First-principles data

When bilayer α-In2Se3 with oppositely polarized layers (tetrahedral sides outward) sliding from AbBcA BaCcB into AbBcA CbAaC registry (compressed along the stacking direction at 1 GPa, stacking written bottom first, anions in caps) is calculated with r²SCAN+rVV10 (remark: not checked against measurements; a layer's own planes slip at some shifts, so it may keep its form only by symmetry; a change to the β form may be easier than sliding), the barrier to relative in-plane translation of the layers is 33.82 meV per unit cell and the areal sliding energy barrier is 2.407 meV Å⁻². When a bilayer of α-In2Se3-type Ga2Se3 (fourfold side down) sliding from AbBcA BcCaB to AbBcA CaAbC stacking (registry given bottom first, anions in caps) is calculated with r²SCAN+rVV10 (remark: not checked against measurements; rough, as the fitted sliding curve is poor; a change to the β form may be easier than sliding), the sliding barrier (out of AbBcA BcCaB stacking) is 17.50 meV per unit cell, the sliding barrier per area (out of AbBcA BcCaB stacking) is 1.417 meV/Å² and the sliding barrier (out of AbBcA CaAbC stacking) is 14.00 meV per unit cell. We ran r²SCAN+rVV10 on a bilayer of α-In2Se3-type Ga2S3 (fourfold side down) sliding from AbBcA BaAcB to AbBcA CbBaC stacking (registry given bottom first, anions in caps) (remark: not checked against measurements; a change to the β form may be easier than sliding) and found that its sliding barrier (out of AbBcA BaAcB stacking) is 15.61 meV per unit cell, its sliding barrier per area (out of AbBcA BaAcB stacking) is 1.396 meV/Å² and its sliding barrier (out of AbBcA CbBaC stacking) is 13.49 meV per unit cell.